DFT results

band alignment in G0W0 (on r2SCAN's bands) gives a (010) slab of Rb2LiAlAs2 in Ibam, orthorhombic a G0W0 ionization potential of 2.46 eV and an electron affinity χ at the G_0W_0 level of -0.15 eV.
r2SCAN+rVV10 gives Bi2Sc2In2S9 in P21/m, monoclinic a bulk modulus B0 of 38 GPa.
r2SCAN+rVV10 gives CsRu4GaAl2Ge in P4/nmm, tetragonal an enthalpy of formation of -0.4 eV/atom.
r2SCAN+rVV10 predicts that K9HC13O(OH)8 in P-1, triclinic has a magnetic moment of 0.0 μB/atom.
r2SCAN+rVV10 predicts that CsSi in I-42m, tetragonal has a crystallographic density Dx of 3.24 g/cm3, an energy above the convex hull of competing phases of 96 meV per atom and a cohesive energy Ec of 2.89 eV/atom.
r2SCAN+rVV10 gives a (13-1) slab of Nb3Si5As in C2, monoclinic a specific surface energy of 2.0 J/m².
DFT (r2SCAN) gives Li17Zn15N16 in I-43m an enthalpy of formation of -0.4 eV/atom.
DFT (r2SCAN) predicts that CdZnSeS in R3m, rhombohedral has a bulk modulus B0 of 60 GPa.